Computed values

Within hybrid DFT (HSE06), Pt2Ni3Al5 in C2/m (-1.5% biaxial strain in the (001) plane) is found to have a volume per atom of 12.6 Å³/atom.